{"formula": "gas-phase ion-pair formation e⁻ + Se(NH2)(NEt2) → Se(NEt2)⁺ + NH2⁻ + e⁻", "xc": "PBE0-D3(BJ)//ωB97X-D3(BJ)", "remark": "not checked against measurements", "thermochemical threshold Eth(0 K) [eV]": 9.10}
{"formula": "subsurface interstitial H under the Si/Ti-terminated Ti5Si3(0001) surface", "case": "the most weakly bound atom of an adsorbed layer of 10.4 H atoms/nm² (5 per cell), with the others left on the surface, most stable site 2.15 to 4.3 Å deep", "xc": "rev-vdW-DF2", "remark": "this method missed its lab check on pure metals", "ΔE relative to on-surface H [eV]": -0.46}
{"formula": "(0001)-oriented wurtzite-phase ZnO, surface-hydroxylated to 5.6 bridging OH groups/nm²", "case": "C atom (bonded to 3 H and C; C-C 1.50 Å) of intact adsorbed acetylacetone (enol), areal coverage of 0.92 per square nanometer", "xc": "HSE06 ΔSCF on r2SCAN+rVV10 geometries", "remark": "the slab has an unscreened polarization field; the slab's own field lowers the top's lines by roughly 0.2 eV against the substrate's; at best metastable, as a reacted form is lower; a bond of the surface opens", "binding energy Eb of the carbon 1s level with respect to the vacuum level of the surface without adsorbates (calibrated to one measured line) [eV]": 288.49}
{"formula": "single Cr adatom at a close-packed step on vicinal Al(100)", "xc": "transition-state theory on r2SCAN+rVV10", "remark": "this method missed its lab check on barriers; the prefactor is assumed, and may be tenfold off", "rate constant k(25 °C) per path for descent of the step by the exchange mechanism [s⁻¹]": 55000, "rate constant k(100 °C) per path for descent of the step by the exchange mechanism [s⁻¹]": 2.1e+06, "rate constant k(250 °C) per path for descent of the step by the exchange mechanism [s⁻¹]": 1.4e+08, "rate constant k(400 °C) per path for descent of the step by the exchange mechanism [s⁻¹]": 1.4e+09}
{"formula": "a 4-atom Re cluster on bare GaN(10-10)", "case": "lowest flat-lying form", "xc": "r2SCAN+rVV10", "minimum Re–Re distance within the cluster [angstrom]": 2.33, "closest contact with a surface N atom [angstrom]": 1.88, "net Bader charge of the cluster [e]": 0.71, "cluster-projected net spin moment, Hirshfeld scheme [Bohr magnetons]": 0.1, "cluster/support interaction energy with the isolated cluster kept at its adsorbed geometry (positive for attraction) [eV]": 9.42}
{"formula": "gaseous LaHCl2", "case": "name: dichlorohydridolanthanum", "xc": "G0W0@ωB97X-D3(BJ)//ωB97X-D3(BJ)", "remark": "not checked against measurements", "vertical ionization energy from occupied level 1 (counted from the HOMO, degenerate levels as one) [eV]": 9.6, "vertical ionization energy from occupied level 2 (counted from the HOMO, degenerate levels as one) [eV]": 11.4, "vertical ionization energy from occupied level 3 (counted from the HOMO, degenerate levels as one) [eV]": 11.6, "vertical ionization energy from occupied level 4 (counted from the HOMO, degenerate levels as one) [eV]": 11.8, "vertical ionization energy from occupied level 5 (counted from the HOMO, degenerate levels as one) [eV]": 12.2, "vertical ionization energy from occupied level 6 (counted from the HOMO, degenerate levels as one) [eV]": 23.1}
{"formula": "Ru(0001) surface with a 1/4 ML p(2×2) oxygen adlayer in hcp hollow sites", "case": "surface Ru atom (bonded to O and 9 Ru, and to C of the adsorbate; 1.0 Å below the adsorbate-free surface's top heavy atom; one of 2 alike) beside reacted ZnEt2 (split into C2H5Zn (on Ru) and C2H5 (on Ru)), areal coverage of 0.57 per square nanometer", "xc": "r2SCAN+rVV10", "remark": "other products may be lower", "Ru–O bond length [angstrom]": 2.05, "shortest Ru–Ru bond [angstrom]": 2.55, "largest bond length d(Ru–Ru) [angstrom]": 2.87, "d(Ru–C_ads) [angstrom]": 2.18}
{"formula": "adsorbate-free Cu (100) facet", "case": "surface Cu atom (bonded to 8 Cu, and to Zn of the adsorbate; level with the adsorbate-free surface's top heavy atom; one of 4 alike) beside the adsorbed product of the step ZnEt2 → ZnEt* + Et*, areal coverage of 0.99 per square nanometer", "xc": "RPBE ΔSCF on r2SCAN+rVV10 geometries", "remark": "its lab check passed, but had no case like this; the product may have lower forms", "Cu 2p3/2 core-level binding energy relative to EF (calibrated against one experimental peak) [eV]": 932.65, "Cu 2p3/2 binding energy shift relative to the substrate peak [eV]": -0.16}
{"formula": "O-covered Pd(111) at a coverage of 3.8 O atoms/nm², starting from the clean surface", "case": "reaction H2O(g) → O(surface) + H2(g), 0.79 nm² supercell", "xc": "r2SCAN+rVV10", "remark": "this method missed its lab check; its electronic state is in doubt; r2SCAN+rVV10's magnetism here may be an artefact", "mean differential reaction energy over the range from zero to this coverage [eV]": 1.10}
{"formula": "single-layer MoSe2 stacked on polar single-layer CuBiP2Se6", "case": "2×2/1×1 stacking, polar layer strained to match, polarization pointing toward MoSe2 on its Cu side", "xc": "optB86b-vdW", "remark": "not checked against measurements; sensitive to the choice of valence shells", "interlayer cohesive energy [meV/Å^2]": 21.18, "spacing of the atomic planes bounding the van der Waals gap [angstrom]": 3.300}
{"formula": "silicon-I", "case": "complex formed by a substitutional In dopant and a substitutional Au dopant, charge +1, spin 1/2, about Cs symmetry, nucleus: Si with 3 Si at 2.33 to 2.35 Å and 1 In at 2.54 Å, 6.27 Å from the atom with the most spin", "xc": "r2SCAN on HSE06 geometries", "atomic spin population (Voronoi partitioning) [electrons]": 0.049}
{"formula": "low-density a-InGaZnO4 model with ρ = 5.53 g·cm⁻³", "case": "Zn atom (bonded to 4 O; 1.51 Å from the defect) at an O vacancy (charge +2; the missing O was bonded to 1 In, 1 Ga and 2 Zn; nearest metals Zn at 1.5 Å, Ga at 2.3 Å, In at 2.4 Å, Ga at 3.2 Å and Zn at 3.3 Å)", "xc": "r2SCAN", "remark": "such values missed their lab check; a learned potential made the glass", "nuclear quadrupole coupling constant C_Q of ⁶⁷Zn [MHz]": -17.0, "electric-field-gradient (EFG) asymmetry η": 0.50}
{"formula": "the reaction HMe-amd* → Me-amd* + H* on Al-terminated Ni2Al3(10-11)", "case": "HMe-amd: N,N'-dimethylacetamidine, Me-amd: N,N'-dimethylacetamidinate", "xc": "RPBE//rev-vdW-DF2", "remark": "not checked against measurements", "reaction energy with each species adsorbed separately [eV]": -0.82}
{"formula": "indium zinc oxide (amorphous, 2 In per 1 Zn)", "case": "hydroxyl's H at interstitial H (charge +1)", "xc": "LAK on r2SCAN geometries", "remark": "such values missed their lab check, which had only other elements; a learned potential made the glass; some sites aren't minima in HSE06; some sites include a lasting rearrangement of the glass", "mean abs(C_Q) of ²H over 10 sites where the attached O is coordinated by 3 In [MHz]": 0.239, "average absolute value of C_Q(²H) across the 3 O–H sites whose O has 1 In and 1 Zn bonded neighbors [MHz]": 0.266, "average absolute value of C_Q(²H) across the 4 O–H sites whose O has 1 In and 2 Zn bonded neighbors [MHz]": 0.243}
{"formula": "the reaction CF* → C* + F* on Pt(111)", "xc": "non-spin-polarized r2SCAN+rVV10//rev-vdW-DF2", "remark": "the same calculation in rev-vdW-DF2 missed its lab check; these minima needn't be the lowest", "Ea,fwd (from the adjacent pre-TS minimum) [eV]": 1.773, "barrier of the reverse reaction from the nearest minimum on the product side of the transition state [eV]": 0.429}
{"formula": "molybdenum (Mo)", "sg": "No. 229", "case": "brittle cleavage along a (100) sheet of Li solutes occupying Mo lattice sites, Li areal density 2.52 nm⁻², i.e. 1 per 4 in-plane primitive cells, uncharged cell, interlayer spacing 1.58 Å at the cut", "xc": "PBEsol on rescaled r2SCAN geometries", "remark": "not checked against measurements; may be of another magnetic state", "change in rigid work of separation per Li atom relative to the pure crystal [eV]": -2.56, "ideal cleavage strength (rigid separation, estimated at the opening where the r2SCAN stress peaks) [GPa]": 37.8, "relative change in cohesive strength vs. the pure crystal (estimated at the r2SCAN peak-stress separation) [%]": -10.3}
{"formula": "a-SiO2 (normal density, bond-switching model)", "case": "one HF molecule, most stable site in a single supercell, center 2.64 Å from the nearest unperturbed host atom, shortest guest–host distance d(H–O) = 1.75 Å", "xc": "PBE0-D3(BJ) on r2SCAN+rVV10 geometries", "remark": "not checked against measurements; the glass is a bond-switching model", "solution energy E_sol (gas-phase reference, negative = bound) [eV]": -0.39}
{"formula": "H-covered 4H-SiC(0001) with bilayer steps", "case": "reaction SiH4(g) + H* → SiH3* + H2(g) (exchange with a surface group; the molecule's Si atom gives one of its own H atoms to the leaving group, and takes the surface's) at a surface C atom at a step's edge, 2.62 nm² cell", "xc": "rev-vdW-DF2//r2SCAN+rVV10", "remark": "not checked against measurements; a higher saddle may lie on the way; the saddle covers only a later part of the step; the saddle covers only part of the step", "Ea,rev (from adsorbed products) [eV]": 2.53}
{"formula": "zinc-blende gallium phosphide", "sg": "No. 216", "case": "complex formed by a P monovacancy and a N-for-P substitution, charge -1, atom: P with 4 Ga at 2.34 to 2.44 Å, 3.8 Å from the defect", "xc": "HSE06 ΔSCF on r2SCAN geometries", "remark": "such values missed their lab check, which had only other elements; one k-point can split like atoms by about 0.3 eV", "P 2p binding energy shift with respect to the pristine bulk [eV]": -0.49}
{"formula": "amorphous In-Ga-Zn-O (In:Ga:Zn = 2:3:1)", "case": "In atom (bonded to 6 O at 2.05 to 2.37 Å), non-defective cell, melt-quench realization 6", "xc": "HSE06 on r2SCAN geometries", "remark": "such values missed their lab check, which had only other elements; a learned potential made the glass", "quadrupole coupling constant C_Q of ¹¹⁵In [MHz]": -312}
{"formula": "gaseous Se(NEt2)(OH)", "case": "name: (diethylamido)(hydroxo)selenium", "xc": "ωB97M-V without VV10//ωB97X-D3(BJ)", "remark": "not checked against measurements", "mean static electronic polarizability volume α′ [Å³]": 13.7}
{"formula": "bare RuAl(110)", "case": "F atom (bonded to Al and Ru of the surface) of reacted SF4 (split into FS (on Ru), F (on Al) and 2 × F (on Al and Ru)), coverage 1.00 per nm²", "xc": "RPBE ΔSCF on r2SCAN+rVV10 geometries", "remark": "not checked against measurements; other products may be lower", "ΔEB(F 1s) + Φ(adsorbate-free surface), relative to the average over 4 F bonded to S in gaseous SF4 [eV]": -5.02}
{"formula": "InSb (F-43m) with Mg replacing 6.25% of the In atoms (9.0×10²⁰ cm⁻³)", "case": "ordered doping with neutral centers, lattice parameters constrained to undoped r2SCAN+rVV10 values, excluding spin-orbit coupling", "xc": "HSE06 on r2SCAN geometries", "remark": "not checked against measurements", "host-core-aligned shift of the valence band maximum (VBM) with doping [eV]": 0.062, "unfolded weight at the valence band edge Ev [%]": 99, "Mg character at the top of the valence band [%]": 0.4, "ΔE_CBM (doped minus undoped, host cores aligned) [eV]": 0.181, "unfolded spectral weight of the conduction band minimum [%]": 96, "magnesium character of the conduction band edge [%]": 0.8}
{"formula": "W", "sg": "Im-3m", "case": "ordered alloy with V on 1 of 16 W sites, neutral W15V cell of symmetry Pm-3m, in tension along [100], other stresses relaxed", "xc": "PBEsol", "tensile stress (true) at 15% extension [GPa]": 30.4, "tensile stress (true) at 17.5% extension [GPa]": 30.3, "tensile stress (true) at 20% extension [GPa]": 27.8}
{"formula": "cubic yttrium oxide", "sg": "No. 206", "case": "complex formed by a Si-for-Y substitution and a Si-for-Y substitution, charge +2, on the Y site with 6 O at 2.25 to 2.33 Å, atom: Si with 4 O at 1.66 to 1.69 Å, part of the defect", "xc": "PBEsol ΔSCF on r2SCAN geometries", "remark": "such values missed their lab check; the frozen core may make Si's shifts 10 to 20% too large", "Si 2p core-level binding energy shift relative to substitutional Si on the Y site in charge state +1 [eV]": 0.01}
{"formula": "Al vacancy near the SiO2/Al0.25Ga0.75N interface, polar faces of Al0.25Ga0.75N", "case": "in Al0.25Ga0.75N, 1.4 Å from interface 2 (Al0.25Ga0.75N (000-1), N face, against SiO2), 4 N neighbours", "xc": "HISS", "remark": "one site in one model; the defect moves or rebonds away from this site; includes a wider rearrangement of the stack; not converged with the cell's size; the same calculation in HSE06 missed its lab check", "effective correlation energy U_eff at charge state +3 [eV]": 1.36, "effective correlation energy U_eff at charge state +2 [eV]": 0.20, "effective correlation energy U_eff at charge state +1 [eV]": 0.54}
{"formula": "purple plague (AuAl2)", "sg": "No. 225", "case": "freestanding 0.59-nm-diameter nanowire oriented along the [100] direction, 9-atom Al6Au3 repeat unit", "xc": "RPBE on rescaled r2SCAN geometries", "remark": "not checked against measurements; partly reconstructed from the ideal cut; run without spin, though it may be magnetic", "energy ΔE above the bulk crystalline phase (T = 0 K) [eV/atom]": 0.833, "(E − E_bulk)/A at 0 K (A the nominal surface area) [J m-2]": 1.05}
{"formula": "bilayer of GaSe-type GaInS2 (S-Ga-In-S from the bottom) on GaSe-type GaInS2 (S-In-Ga-S from the bottom) in AbbA BaaB stacking", "case": "registry given bottom first, anions in caps", "xc": "optB86b-vdW", "remark": "not checked against measurements", "VBM relative to the vacuum level above [eV]": -6.447, "CB edge position vs. top vacuum level [eV]": -4.905}
{"formula": "amorphous In-Ga-Zn-O (In:Ga:Zn = 4:2:3)", "case": "Zn atom (bonded to 4 O; 2.81 Å from the defect) at interstitial H (charge -1; as H on metal; nearest metals Zn at 1.6 Å, In at 2.0 Å, Zn at 2.7 Å, Zn at 2.8 Å and Zn at 3.1 Å)", "xc": "r2SCAN", "remark": "such values missed their lab check; a learned potential made the glass; usually not the lowest form at this charge; includes a lasting rearrangement of the glass", "nuclear quadrupole coupling constant C_Q of ⁶⁷Zn [MHz]": 33.4, "electric-field-gradient (EFG) asymmetry η": 0.89}
{"formula": "Si0.5Ge0.5(100), with OH on each dimer's Si and H on its Ge, on alternate sides of the row", "case": "gain peak (mostly the symmetric C-H stretch of CH3 bonded to N; the higher in wavenumber of 2 such) in the infrared difference spectrum (after less before, reacting groups only, field normal to the surface, 20 cm-1 line width) of the step O-H* + Hf(NMe2)4 → O-Hf(NMe2)3* + HNMe2, 1.2 nm² surface cell", "xc": "r2SCAN+rVV10", "remark": "not checked against measurements; one random arrangement of the alloy; the product may have lower forms", "IR band strength gained per cell, quoted for a single line with the same peak height [km/mol]": 28}
{"formula": "hydroxylated m-HfO2(-111) (2.3 terminal OH and 2.3 μ-OH per nm²)", "case": "band of the bend of OH bonded to two Hf (the 3rd highest in wavenumber of 6 such; one mode per cell) at the reacting site after the step O-H* + TaCl5 → O-TaCl4* + HCl, 1.3 nm² surface cell", "xc": "PBEsol", "remark": "such values missed their lab check in r2SCAN+rVV10; the product may have lower forms", "harm. freq. [cm⁻¹]": 1025}
{"formula": "amorphous Ga2O3", "case": "O atom (bonded to 3 Ga; 3.49 Å from the defect) (the higher in coupling of 2 such) at interstitial H (charge -1; as H on metal; nearest metals Ga at 1.7 Å, Ga at 1.9 Å, Ga at 2.8 Å, Ga at 3.2 Å and Ga at 3.3 Å)", "xc": "r2SCAN", "remark": "such values missed their lab check; a learned potential made the glass; usually not the lowest form at this charge", "oxygen-17 quadrupolar coupling C_Q [MHz]": 5.27, "electric-field-gradient (EFG) asymmetry η": 0.84}